Simulation summary

## Ge4SSeTe2 (space group Pm), Pm order with 33% unlike pairs
rev-vdW-DF2 results
lattice parameter a: 4.468 Å
unit-cell parameter b: 4.015 Å
lattice parameter c: 11.28 Å
crystallographic density D_x: 5.398 g/cm³
mean nearest-neighbour (NN) spacing: 2.590 Å

## GaN3ScY (space group No. 156)
SevenNet-0+D3(BJ) (machine-learned potential) results
elastic tensor component C44: 91.62 GPa
ν_H: 0.341
longitudinal sound velocity v_l (polycrystalline): 7.271 km/s
v_t (polycrystal): 3.574 km/s
elastic-constant Debye temperature T_D: 525.7 K